Computed values

compound	space group	method	result
samarium copper silicide (SmCuSi)	P63/mmc	r2SCAN	unscreened intraband plasma energy 2.86 eV; smallest eigenvalue of the unscreened plasma frequency tensor 1.67 eV; lowest plasmon excitation energy 14.64 eV; plasmonic quality factor −ε_1/ε_2 at 633 nm 0.41; solar absorptance at zero transmittance 48 %; T_vis of a 10 nm film 49 %
Hf2Co3Ni4	Fmmm	r2SCAN	average volume per atom 13 Å³/atom
lanthanum scandium telluride (LaSc3Te6)	P21/m	r2SCAN+rVV10	average volume per atom 30 Å³/atom
yttrium cobalt sulfide (YCoS3)	Pnma	r2SCAN	average volume per atom 17 Å³/atom